Computed values

crystal & case & theory & remark & result \\
\hline
vitreous GeSe & reaction Ge-Ge + H2 → Ge-H + H-Ge of one molecule with one Ge-Ge bond, at one 2.52 Å bond picked as typical, with the attacked Ge bonded to 4 Ge, and the leaving Ge to 2 Se and 2 Ge at angles of 85°, 114° and 120° to the bond, at the transition state & r2SCAN+rVV10 & a learned potential made the glass; other bonds change too; the highest of 3 saddles & attacked-Ge Bader charge 0.25 e; atoms-in-molecules (AIM) net charge of the leaving germanium 0.55 e; Bader effective charge of the attacking H atom from the molecule 0.02 e; Bader charge on the transferred H atom -0.13 e \\
vitreous GeSe2 & reaction Ge-Se + HBr → Ge-Br + H-Se of one molecule with one Ge-Se bond, at one 2.51 Å bond picked as typical, with the attacked Ge bonded to 3 Se and 1 Ge, and the leaving Se to 3 Ge at angles of 105° and 111° to the bond, before the molecule comes & r2SCAN+rVV10 & a learned potential made the glass & attacked-Ge Bader charge 0.73 e; atoms-in-molecules (AIM) net charge of the leaving selenium -0.54 e \\
vitreous GeS2 & reaction Ge-S + NH3 → Ge-NH2 + H-S of one molecule with one Ge-S bond, transition state for attack on a representative 2.22 Å Ge–S bond, attacked Ge coordinated by 4 S, leaving S by 2 Ge at 100° to that bond & r2SCAN+rVV10 & a learned potential made the glass; other bonds change too; the highest of 2 saddles & attacked-Ge Bader charge 1.51 e; atoms-in-molecules (AIM) net charge of the leaving sulfur -0.83 e; Bader charge of the nitrogen from the molecule -1.34 e; Bader charge on the transferred H atom 0.50 e \\